compound & symmetry & system & theory & remark & substitution energy [eV] \\
\hline
Ga5Al3Te3Se5 & P3m1 & Bi substituting for Se (site 5 of 5), 1 in 15 & DFT-LDA & doubtful: it includes the strain energy of another functional's geometry & 1.74 \\
orthorhombic LaVO$_{3}$ & - & Cl dopant on an O site (5-fold site), site fraction 1/24 & DFT (PBEsol) & not the ground state & 4.41 \\